[rev-vdW-DF2] Mg2Sn2GeO8 (C2/m), (100) surface, 15.0 Å film: EA = 3.8 eV
[DFT-r2SCAN] MgPbSSe (P-6m2), (11-20) surface plane, 4.0 Å thick: EA = 3.2 eV
[BEEF-vdW] ThCuPO (P4/nmm), (1 0 0) surface plane, 7.7 Å thick: EA = 3.4 eV
[HSEsol] Sc2AlNbO7 (Cm), (0 1 0) surface plane, 8.9 Å thick: EA = 2.1 eV
[SCAN] sodium gallate (NaGaO2) (I-42d), (1 1 0) surface plane, 3.7 Å thick: EA = 2.1 eV
[DFT-r2SCAN] K2TlBr3 (Immm), (0 0 1) surface plane, 13.9 Å thick: EA = 1.2 eV
[DFT-r2SCAN] Rb2YScS4, (11-20) film, about 8 Å thick, with Cs for the outermost Rb: EA = 1.9 eV
[DFT-PBEsol] ZnIn2SnSb4 (I-42m), (1 0 0) surface plane, 9.6 Å thick: EA = 4.5 eV
[DFT-HSE06] wurtzite-derived Mg2SbN3, (1 0 0) surface plane, 10.3 Å thick: EA = 2.8 eV
[DFT-HSE06] Ba2HfOS3 (Immm), (0 1 0) surface plane, 7.5 Å thick: EA = 2.3 eV
[DFT-r2SCAN] 4H-silicon carbide, (10-10) surface plane, 8.0 Å thick hydrogen-passivated film: EA = 2.1 eV
[HSE12] CdHgZn2Te4 (Cm), (0 1 0) surface plane, 4.4 Å thick: EA = 2.9 eV